Q: What does DFT-PBEsol give for In2CuSbSe2 in No. 119 (in the CuIn2AsSe2 lattice)?
A: The bulk modulus B0 is 76 GPa.

Task: estimate the optB88-vdW result for Al2PdIr2MnTi2 in No. 115 ((001) biaxial strain, ε = +2.4%).
Answer: D(E) averaged from about 0.2 eV below to about 0.2 eV above EF 0.366 states/eV per atom